Computed values

Formula	System	Functional	Result
pair of neutral Cl and Ca atoms in vacuum	different orbitals for different spins, lowest state found	scalar-relativistic r2SCAN	total spin squared ⟨S²⟩ at an interatomic distance of 0.45 Å 0.76; total spin squared ⟨S²⟩ at an interatomic distance of 0.5 Å 1.06; total spin squared ⟨S²⟩ at an interatomic distance of 0.6 Å 3.76; total spin squared ⟨S²⟩ at an interatomic distance of 0.7 Å 2.05; total spin squared ⟨S²⟩ at an interatomic distance of 0.8 Å 3.75; total spin squared ⟨S²⟩ at an interatomic distance of 0.9 Å 3.75
pair of neutral Li and Sc atoms in vacuum	different orbitals for different spins, lowest state found	scalar-relativistic r2SCAN	total spin squared ⟨S²⟩ at an interatomic distance of 0.7 Å 2.01; total spin squared ⟨S²⟩ at an interatomic distance of 0.8 Å 2.01; total spin squared ⟨S²⟩ at an interatomic distance of 0.9 Å 2.02; total spin squared ⟨S²⟩ at an interatomic distance of 1 Å 2.03; total spin squared ⟨S²⟩ at an interatomic distance of 1.1 Å 2.04; total spin squared ⟨S²⟩ at an interatomic distance of 1.2 Å 2.07
pair of neutral Mg and Se atoms in vacuum	different orbitals for different spins, lowest state found	scalar-relativistic r2SCAN	total spin squared ⟨S²⟩ at an interatomic distance of 0.2 Å 2.00; total spin squared ⟨S²⟩ at an interatomic distance of 0.25 Å 2.00; total spin squared ⟨S²⟩ at an interatomic distance of 0.3 Å 2.00; total spin squared ⟨S²⟩ at an interatomic distance of 0.35 Å 0.00; total spin squared ⟨S²⟩ at an interatomic distance of 0.4 Å 0.00; total spin squared ⟨S²⟩ at an interatomic distance of 0.45 Å 0.00
pair of neutral N and Hf atoms in vacuum	different orbitals for different spins, lowest state found	scalar-relativistic r2SCAN	total spin squared ⟨S²⟩ at an interatomic distance of 0.2 Å 0.75; total spin squared ⟨S²⟩ at an interatomic distance of 0.25 Å 0.75; total spin squared ⟨S²⟩ at an interatomic distance of 0.3 Å 0.75; total spin squared ⟨S²⟩ at an interatomic distance of 0.35 Å 0.75; total spin squared ⟨S²⟩ at an interatomic distance of 0.4 Å 0.75; total spin squared ⟨S²⟩ at an interatomic distance of 0.45 Å 3.76
pair of neutral Zn and Sr atoms in vacuum	different orbitals for different spins, lowest state found	scalar-relativistic r2SCAN	total spin squared ⟨S²⟩ at an interatomic distance of 0.25 Å 2.00; total spin squared ⟨S²⟩ at an interatomic distance of 0.3 Å 0.00; total spin squared ⟨S²⟩ at an interatomic distance of 0.35 Å 0.00; total spin squared ⟨S²⟩ at an interatomic distance of 0.4 Å 0.00; total spin squared ⟨S²⟩ at an interatomic distance of 0.45 Å 0.00; total spin squared ⟨S²⟩ at an interatomic distance of 0.5 Å 0.00
pair of neutral K and Tl atoms in vacuum	different orbitals for different spins, lowest state found	scalar-relativistic r2SCAN	total spin squared ⟨S²⟩ at an interatomic distance of 0.7 Å 2.01; total spin squared ⟨S²⟩ at an interatomic distance of 0.8 Å 2.01; total spin squared ⟨S²⟩ at an interatomic distance of 0.9 Å 2.01; total spin squared ⟨S²⟩ at an interatomic distance of 1 Å 2.01; total spin squared ⟨S²⟩ at an interatomic distance of 1.1 Å 2.01; total spin squared ⟨S²⟩ at an interatomic distance of 1.2 Å 2.01
pair of neutral Ni and Pt atoms in vacuum	different orbitals for different spins, lowest state found	scalar-relativistic r2SCAN	total spin squared ⟨S²⟩ at an interatomic distance of 0.8 Å 0.00; total spin squared ⟨S²⟩ at an interatomic distance of 0.9 Å 0.00; total spin squared ⟨S²⟩ at an interatomic distance of 1 Å 0.00; total spin squared ⟨S²⟩ at an interatomic distance of 1.1 Å 2.01; total spin squared ⟨S²⟩ at an interatomic distance of 1.2 Å 2.01; total spin squared ⟨S²⟩ at an interatomic distance of 1.3 Å 2.01
pair of neutral I and Hg atoms in vacuum	different orbitals for different spins, lowest state found	scalar-relativistic r2SCAN	total spin squared ⟨S²⟩ at an interatomic distance of 0.4 Å 3.76; total spin squared ⟨S²⟩ at an interatomic distance of 0.45 Å 3.76; total spin squared ⟨S²⟩ at an interatomic distance of 0.5 Å 3.76; total spin squared ⟨S²⟩ at an interatomic distance of 0.6 Å 3.76; total spin squared ⟨S²⟩ at an interatomic distance of 0.7 Å 3.76; total spin squared ⟨S²⟩ at an interatomic distance of 0.8 Å 3.76
an isolated pair of neutral B and Cd atoms	lowest electronic state found, spin-unrestricted	scalar-relativistic r2SCAN	total spin squared ⟨S²⟩ at an interatomic distance of 0.9 Å 3.75; total spin squared ⟨S²⟩ at an interatomic distance of 1 Å 3.75; total spin squared ⟨S²⟩ at an interatomic distance of 1.1 Å 3.76; total spin squared ⟨S²⟩ at an interatomic distance of 1.2 Å 3.76; total spin squared ⟨S²⟩ at an interatomic distance of 1.3 Å 3.77; total spin squared ⟨S²⟩ at an interatomic distance of 1.4 Å 3.77
pair of neutral O and Se atoms in vacuum	different orbitals for different spins, lowest state found	scalar-relativistic r2SCAN	total spin squared ⟨S²⟩ at an interatomic distance of 1 Å 2.01; total spin squared ⟨S²⟩ at an interatomic distance of 1.1 Å 2.01; total spin squared ⟨S²⟩ at an interatomic distance of 1.2 Å 2.01; total spin squared ⟨S²⟩ at an interatomic distance of 1.3 Å 2.01; total spin squared ⟨S²⟩ at an interatomic distance of 1.4 Å 2.01; total spin squared ⟨S²⟩ at an interatomic distance of 1.5 Å 2.01
pair of neutral Al and Ru atoms in vacuum	different orbitals for different spins, lowest state found	scalar-relativistic r2SCAN	total spin squared ⟨S²⟩ at an interatomic distance of 1.1 Å 0.76; total spin squared ⟨S²⟩ at an interatomic distance of 1.2 Å 0.76; total spin squared ⟨S²⟩ at an interatomic distance of 1.3 Å 0.76; total spin squared ⟨S²⟩ at an interatomic distance of 1.4 Å 0.76; total spin squared ⟨S²⟩ at an interatomic distance of 1.5 Å 0.78; total spin squared ⟨S²⟩ at an interatomic distance of 1.6 Å 0.81
pair of neutral N and Pd atoms in vacuum	different orbitals for different spins, lowest state found	scalar-relativistic r2SCAN	total spin squared ⟨S²⟩ at an interatomic distance of 1.6 Å 3.77
an isolated pair of neutral Ne and Zn atoms	lowest electronic state found, spin-unrestricted	scalar-relativistic r2SCAN	total spin squared ⟨S²⟩ at an interatomic distance of 0.45 Å 0.00; total spin squared ⟨S²⟩ at an interatomic distance of 0.5 Å 0.00; total spin squared ⟨S²⟩ at an interatomic distance of 0.6 Å 2.00; total spin squared ⟨S²⟩ at an interatomic distance of 0.7 Å 2.01; total spin squared ⟨S²⟩ at an interatomic distance of 0.8 Å 2.00; total spin squared ⟨S²⟩ at an interatomic distance of 0.9 Å 0.00
pair of neutral Se and Sn atoms in vacuum	different orbitals for different spins, lowest state found	scalar-relativistic r2SCAN	total spin squared ⟨S²⟩ at an interatomic distance of 0.3 Å 2.00; total spin squared ⟨S²⟩ at an interatomic distance of 0.35 Å 0.00; total spin squared ⟨S²⟩ at an interatomic distance of 0.4 Å 2.00; total spin squared ⟨S²⟩ at an interatomic distance of 0.45 Å 6.00; total spin squared ⟨S²⟩ at an interatomic distance of 0.5 Å 1.01; total spin squared ⟨S²⟩ at an interatomic distance of 0.6 Å 2.01
pair of neutral B and La atoms in vacuum	different orbitals for different spins, lowest state found	scalar-relativistic r2SCAN	total spin squared ⟨S²⟩ at an interatomic distance of 0.45 Å 0.00; total spin squared ⟨S²⟩ at an interatomic distance of 0.5 Å 0.38; total spin squared ⟨S²⟩ at an interatomic distance of 0.6 Å 2.01; total spin squared ⟨S²⟩ at an interatomic distance of 0.7 Å 0.00; total spin squared ⟨S²⟩ at an interatomic distance of 0.8 Å 0.00; total spin squared ⟨S²⟩ at an interatomic distance of 0.9 Å 0.00
pair of neutral Kr and In atoms in vacuum	different orbitals for different spins, lowest state found	scalar-relativistic r2SCAN	total spin squared ⟨S²⟩ at an interatomic distance of 2.2 Å 0.76; total spin squared ⟨S²⟩ at an interatomic distance of 2.4 Å 0.76; total spin squared ⟨S²⟩ at an interatomic distance of 2.6 Å 0.76; total spin squared ⟨S²⟩ at an interatomic distance of 2.8 Å 0.76; total spin squared ⟨S²⟩ at an interatomic distance of 3 Å 0.76; total spin squared ⟨S²⟩ at an interatomic distance of 3.25 Å 0.76